Simulation summary

Crystal  Symmetry  System  Method  Result
Zr5Sb3O  P63/mcm  (11-22) surface  DFT (r2SCAN)  surface energy 0.96 J/m²
CuO5Si2  Pbam  -  r2SCAN+U+rVV10  calculated band gap 2.56 eV
Be16Mg7N15  C2/m  start: HSE06  G0W0 from HSE06  least direct gap by G0W0 from HSE06 3.71 eV; excess of the least direct gap over the band gap by G0W0 from HSE06 0.23 eV
Li2HgAl2S5  C2  -  hybrid DFT (HSE06)  calculated band gap 3.47 eV
CaLa2O6Si  Cmc2_1  -  hybrid DFT (HSE06)  energy of formation -3.32 eV per atom
Sm4Re3Al5  P21  -  DFT (r2SCAN)  energy of formation -0.38 eV per atom
BNb11Si11Ta  Amm2  -  DFT-PBEsol  bulk modulus 202 GPa
CN2Re5W2  P-6m2  -  DFT (r2SCAN)  calculated band gap 0.00 eV